Compound	Symmetry	Case	Theory	Remark	Result
Cl-doped wurtzite CdSe (P6₃mc) with 6.25% of the Se sites replaced by Cl (1.1×10²¹ cm⁻³)	-	neutral dopants in a periodic supercell, lattice constants fixed at the undoped r2SCAN+rVV10 values, without SOC	LAK on r²SCAN geometries	the same calculation in HSE06 missed its lab check	calculated change in the gap between the host-like VBM and CBM on doping -0.113 eV
oxygen-modified NiSi(010) (initially bare, 21.3 adsorbed O/nm², Pnma indexing with b as the smallest lattice constant)	-	reaction O(g) → O(surface), 1.13 nm² surface cell	rev-vdW-DF2//r²SCAN+rVV10	not checked against measurements; a rebuilt layer, which a real surface needn't reach; the starting surface has a lower form	mean reaction energy between zero coverage and this coverage -6.91 eV
a free-standing (100) film of 6 cation layers cut from antipolar orthorhombic (Pbca) Hf0.5Zr0.5O2	-	indexed on a 10.0 × 5.2 × 5.1 Å cell, Hf and Zr in alternate planes, with 3 H2O taken up on each face per 27 Å² cell	HSE06 on r²SCAN+rVV10 geometries	the same calculation in r2SCAN+rVV10 missed its lab check; the bare film is only metastable	binding energy per adsorbed H$_{2}$O relative to the pristine film (negative for favorable binding) -1.191 eV
amorphous multicomponent oxide with In, Ga and Zn cations in a mole ratio of 2:3:1	-	O atom (bonded to 1 In and 2 Ga; 2.64 Å from the defect) at interstitial H (charge -1; as H on metal; nearest metals Ga at 1.6 Å, In at 1.9 Å, Ga at 2.9 Å, In at 3.3 Å and Ga at 3.4 Å)	HSE06 on r²SCAN geometries	such values missed their lab check; a learned potential made the glass; usually not the lowest form at this charge; includes a lasting rearrangement of the glass; the sign means little, as η is near 1	electric quadrupole coupling constant C_Q of the O-17 nucleus -6.64 MHz
amorphous SiO2 of ordinary density, built by bond switching	-	one Xe atom, at one cell's lowest site, centred 3.67 Å from the nearest atom of the undisturbed glass, closest contact Xe to O 3.69 Å	rev-vdW-DF2 on r²SCAN+rVV10 geometries	not checked against measurements; the glass is a bond-switching model	E$_{sol}$ (vs. free gas, < 0 if bound) -0.38 eV
clean GaP(110)	-	etch step (*P)2(*PBr)GaBr → the surface without it + GaBr(g) (GaBr leaving; once the site has reacted with 1 Br2), 1.25 nm² surface cell	rev-vdW-DF2//r²SCAN+rVV10	not checked against measurements; a spin crossing wasn't calculated; it's only for a move to another site; the saddle may be that of another motion	overall energy barrier, desorption included (largest energy rise from any state to any later state) 2.51 eV
Si(110) with adsorbed H covering the rest of the surface	-	band of the antisymmetric deformation of GeH3 bonded to Ge (4 modes per cell) at the reacting site after the step Ge2H6(g) → GeH3* + GeH3* (at two bonded surface atoms (bare Ge and bare Ge)), cell area 1.3 nm²	DFT (PBEsol)	not checked against measurements; the product may have lower forms; rough, from few k-points	IR intensity per cell summed over both in-plane directions 280 km/mol
HfO$_{2}$ (polar orthorhombic, No. 29) doped with Sc and W on 6.25% and 3.12% of the cation sites respectively	-	zero stress, one Hf$_{29}$Sc$_{2}$WO$_{64}$ special quasirandom structure (SQS)	r²SCAN+rVV10	-	average Bader charge of Sc 2.13 e
the gas-phase abstraction Ru(cymene)(tmm) + F → Ru(cyclo[C(CH(CH3)2)CHCHC(CH2)CHCH])(tmm) + HF	-	cymene: p-cymene, tmm: trimethylenemethane	transition-state theory with Eckart tunneling on ωB97M-V//ωB97X-D3(BJ)	not checked against measurements; in ωB97M-V at 300 °C it's limited by collisions, so only an upper bound; overstated, as the saddle lies below the reactants	common logarithm of the limiting high-pressure reaction probability per collision at 100 °C 0.0; common logarithm of the limiting high-pressure reaction probability per collision at 200 °C 0.0; common logarithm of the limiting high-pressure reaction probability per collision at 300 °C 0.0; common logarithm of the limiting high-pressure reaction probability per collision at 400 °C 0.0
amorphous indium-zinc oxide (5:1 In:Zn)	-	In atom (bonded to 5 O; 3.56 Å from the defect) at interstitial H (charge -1; as H on metal; nearest metals In at 1.8 Å, In at 1.9 Å, Zn at 2.2 Å, Zn at 3.5 Å and In at 3.5 Å)	r2SCAN meta-GGA	not checked against measurements; a learned potential made the glass; usually not the lowest form at this charge; without the cell's charged background, about 0.2 eV higher per unit of positive charge; with the core hole its sign may differ	initial-state In 1s core-level shift (CLS) from the mean In binding energy in the defect-free film -0.33 eV; defect-induced initial-state shift in the In 1s binding energy of the same atom -0.01 eV
amorphous SiOCN with 11% H (modelled as Si40O40N18C10H14)	-	reaction Si-C + H2S → Si-SH + H-C of one molecule with one Si-C bond, at one 2.03 Å bond picked for a low transition state, with the attacked Si bonded to 1 O, 1 N and 2 C, and the leaving C to 4 Si at angles of 99°, 115° and 116° to the bond, with the molecule beside it, before it reacts	r²SCAN+rVV10	the glass is a bond-switching model	attacked-Si Bader charge 2.93 e; Bader charge on the leaving C atom -2.69 e; partial charge (Bader) on the molecule's S -0.03 e; net Bader charge on the transferring H 0.03 e
amorphous gallium-zinc oxide (2:1 Ga:Zn)	-	Zn atom (bonded to 5 O at 1.93 to 2.28 Å), quenched sample no. 5, free of defects	r²SCAN with semicore states	such values missed their lab check; a learned potential made the glass; the sign means little, as η is near 1	⁶⁷Zn quadrupole coupling C_Q (eQV_zz/h) -33.8 MHz
an adlayer of atomic C on Al-terminated Ni2Al3(10-11)	-	1.21 nm² cell	r²SCAN+rVV10//rev-vdW-DF2	not checked against measurements; the surface itself rearranges; at best metastable in rev-vdW-DF2; lies above a mixture of thinner and denser layers in rev-vdW-DF2	mean energy of formation per adsorbate from CH$_{4}$(g) and H$_{2}$(g) at 10.8 per nm² 2.26 eV
amorphous multicomponent oxide with In, Ga and Zn cations in a mole ratio of 1:1:4	-	O atom (bonded to 1 Ga and 2 Zn; 2.96 Å from the defect) at an O vacancy with one H 3.4 Å away (charge -1; as H on metal; the missing O was bonded to 1 Ga and 2 Zn; the metals nearest to the vacant site are Zn at 1.6 Å, Zn at 1.7 Å, Zn at 2.1 Å, Zn at 2.2 Å and Zn at 3.3 Å)	LAK on r²SCAN geometries	such values missed their lab check; a learned potential made the glass; it may ionize in a larger cell; metals trap two of the electrons, and in HSE06 such forms are almost never as stable as charge +1; includes a lasting rearrangement of the glass	electric quadrupole coupling constant C_Q of the O-17 nucleus 4.17 MHz
Ge/Si(001)-2×1 with its top layer made of Ge and nothing else adsorbed	-	reaction CH2CH(CH3)2* → H* + CH2C(CH3)2(g) (β-hydride elimination; the group's β H atom goes to a surface Ge atom that is two bonds from its site) at the two atoms of one dimer (Ge-CH2CH(CH3)2 and Ge-H), 2.36 nm² supercell	rev-vdW-DF2//r²SCAN+rVV10	not checked against measurements; a state with two lone dangling bonds may have a lower, spin-polarized form	E(separated products) − E(initial state) 1.87 eV; ΔE to the adsorbed products (before desorption) 0.81 eV; desorption energy of the gas-phase product 1.06 eV
bare Al(111)	-	C atom (bonded to 2 H, N and C; one of 4 alike) of intact adsorbed Hf(NEtMe)4, coverage 0.69 per nm²	r²SCAN+rVV10	-	shortest C–H bond 1.09 angstrom; maximum bond distance r$_{max}$(C–H) 1.10 angstrom; bond distance R(C–N) 1.49 angstrom; C–C bond length 1.52 angstrom; height z (z = 0 at the top heavy atom of the adsorbate-free surface) 3.4 angstrom
β-phase Si$_{3}$N$_{4}$(0001) with surface group densities of 6.0 nm⁻² (NH$_{2}$) and 6.0 nm⁻² (NH)	-	reaction Fe(CO)5 → Fe(CO)4* + CO (neutral ligand's displacement), 1.50 nm² surface cell	r²SCAN+rVV10	-	ZPE shift of the forward reaction barrier, from the adsorbed state -0.06 eV; ZPE(TS) − ZPE(separated reactants) -0.04 eV; zero-point correction to E$_{ads}$ before reaction 0.02 eV; change in zero-point energy from the separated reactants to the separated products -0.03 eV
substitutional F at the O site in low-density amorphous InGaZnO$_{4}$ (ρ = 5.24 g/cm³)	-	on a threefold-coordinated O site with Ga (1.82, 1.89 Å) and Zn (2.03 Å) neighbors in the pristine host	DD-PBE0	a learned potential made the glass; not checked against measurements; one site in one model	Fermi level, counted upwards from the conduction band minimum, at which the ion takes two electrons and parts into a neutral O vacancy and a distant ion (charge +1) 0.24 eV
the reaction CH3CH2CH* → CH3CH2C* + H* on Al/Cu-terminated θ-CuAl2(101)	-	-	harmonic transition-state theory on optB88-vdW//rev-vdW-DF2	the same calculation in rev-vdW-DF2 missed its lab check on barriers	log10(k$_{f}$/s⁻¹) at 200 °C 1.3; log10(k$_{f}$/s⁻¹) at 300 °C 3.3; log10(k$_{f}$/s⁻¹) at 400 °C 4.8; log10 of the reverse rate coefficient in s⁻¹ per surface site at 300 °C, for unit coverages of the reacting species 6.1
amorphous In-Zn oxide (In:Zn = 1:2)	-	O atom (bonded to 3 In and 1 Zn; 2.37 Å from the defect) at an O vacancy with two H 4.1 and 4.2 Å away (charge 0; as two H on metals; the missing O was bonded to 4 In; the metals nearest to the vacant site are In at 2.3 Å, In at 2.6 Å, In at 2.6 Å, In at 2.8 Å and Zn at 3.0 Å)	HSE06 on r²SCAN geometries	such values missed their lab check; a learned potential made the glass	electric quadrupole coupling constant C_Q of the O-17 nucleus 3.21 MHz
first transition state in the aqueous oxidation of the Si-Ge bond of Si(OH)2-Ge on an edge of a ten-atom cage cut from silicon and capped with H, as on a (100) face, with Si elsewhere (a cluster model of SiGe) by peracetic acid	-	3 further explicit waters, etchant at 1 mol/L, multistep oxidation; at this point: Si-O forms and H transfer	B3LYP-D4/C-PCM	-	length of the Si–Ge bond to the leaving group 2.455 angstrom; magnitude of the imaginary wavenumber 166 1/cm; interatomic distance r(Si-O) for the developing bond 2.245 angstrom; angle between the incoming and leaving groups at the reaction center 179 degrees
beta-silicon carbide	-	Mg-on-Si substitution, 3C polytype, charge 0, spin 1, about C3v symmetry, nucleus: C with 3 Si at 1.82 Å and 1 Mg at 2.04 Å, 3.44 Å from the atom with the most spin	r²SCAN on HSE06 geometries	in a test radical the isotropic part was over 25% off the all-electron value	¹³C Fermi contact term a -1.16 MHz; axial component b of the carbon-13 hyperfine tensor (A∥ = a + 2b) -0.48 MHz
IrAl	Pm-3m	randomly placed interstitial N atoms, 6.1 per 100 lattice sites, begun on the site that a learned potential chose	LDA on PBEsol geometries	the interstitials may not be on their most stable site; many interstitials left their starting site	ΔE per interstitial on starting from the DFT-chosen site rather than the original one -0.09 eV
α-AlF$_{3}$(01-12), six-coordinated site	-	top Al atom (originally bonded to 6 F) carrying 1 DME (DME = 1,2-dimethoxyethane), 1.92 nm² surface cell	r²SCAN+rVV10	-	q$_{Bader}$(Al) 2.66 e; overall QTAIM (Bader) charge of the ligands 0.08 e; outward atomic displacement of Al -0.09 angstrom; shortest bond length between the Al atom and the surface 1.76 angstrom; number of remaining Al–surface bonds 5
Mo_Cu in a-Cu$_{50}$Zr$_{50}$	-	site average	PBEsol on r²SCAN geometries	not checked against measurements; a learned potential made the glass; some hops end in hardly any well; only 1 site gave a value; sites were chosen for an easy hop of the host's atom	activation barrier for a jump into an adjacent vacant Cu site 0.34 eV
densified a-SiO$_{2}$ with one extra Co atom	-	for q = -1, averaged over cells with only the lowest-energy site of each counted	r2SCAN meta-GGA	the glass is a bond-switching model	Bader partial charge of cobalt 0.43 e; total magnetization 2 Bohr magnetons
tungsten disilicide	I4/mmm	vacancy-mediated Os diffusion, on the W sublattice, in a pair with one W vacancy	PBEsol on r²SCAN geometries	not checked against measurements; an upper bound; activation energies built on it missed their lab check	migration energy in the (001) plane 6.85 eV; upper bound on the barrier to 3D long-range migration, E$_{m}$ 8.82 eV; highest saddle-point energy for solute jumps, relative to the most stable solute–vacancy pair 5.61 eV
nickel disilicide	Fm-3m	In-on-Si substitution, chemical-potential range limited by precipitation of the pure elements or by vacancies forming spontaneously, without other compounds as competing phases	PBEsol on r²SCAN geometries	not checked against measurements	In impurity formation energy in the Ni-rich limit, referenced to bulk In 0.30 eV; In impurity formation energy in the Si-rich limit, referenced to bulk In 0.98 eV
hydroxylated m-HfO$_{2}$(-111) with 2.3 terminal and 2.3 bridging OH groups per nm²	-	those unreacted O-H bonds that were held in place (3 per cell) around the step O-H* + SiCl4 → O-SiCl3* + HCl, cell area 1.3 nm²	finite-field PBEsol	not checked against measurements; each bond is taken as a local mode	total IR int. of their str. modes (before step, out-of-plane E-field) 62 km/mol
amorphous multicomponent oxide with In, Ga and Zn cations in a mole ratio of 1:3:2	-	Ga atom (with a share of the trapped electrons; neighbours O at 1.88, 1.91, 2.03 and 2.16 Å; nearest metal Ga at 2.44 Å; 1.58 Å from the defect) at an O vacancy (charge 0; the missing O was bonded to 1 In and 2 Ga; nearest metals Ga at 1.6 Å, Ga at 1.8 Å, In at 2.5 Å, Ga at 3.0 Å and Zn at 3.2 Å)	r2SCAN meta-GGA	a learned potential made the glass	s-electron gain inside the atomic sphere vs. the same atom with no defect 0.08
the gas-phase ligand exchange TiCpCl3 + Al(CH3)3 → Ti(CH3)Cl3 + Al(CH3)2Cp	-	-	transition-state theory with Eckart tunneling on ωB97M-V//ωB97X-D3(BJ)	not checked against measurements; a lower saddle may exist	common logarithm of the high-pressure limiting rate coefficient in cm³ molecule⁻¹ s⁻¹ at 100 °C -39.9; common logarithm of the high-pressure limiting rate coefficient in cm³ molecule⁻¹ s⁻¹ at 200 °C -35.0; common logarithm of the high-pressure limiting rate coefficient in cm³ molecule⁻¹ s⁻¹ at 300 °C -31.7; common logarithm of the high-pressure limiting rate coefficient in cm³ molecule⁻¹ s⁻¹ at 400 °C -29.4
reaction Hf(CH3)2Cp2(g) + 4 SiH3Cl(g) → HfSi(s) + 2 SiCl2(g) + 6 C2H4(g) + SiH4(g)	-	-	rev-vdW-DF2	this method missed its lab check, putting depositions too far uphill	ΔE$_{el}$ for the reaction 3.98 eV; Δ$_{r}$G at 200 °C, p$_{i}$ = 1 bar for every gas 1.15 eV; Δ$_{r}$G at 300 °C, p$_{i}$ = 1 bar for every gas 0.50 eV; Δ$_{r}$G at 400 °C, p$_{i}$ = 1 bar for every gas -0.12 eV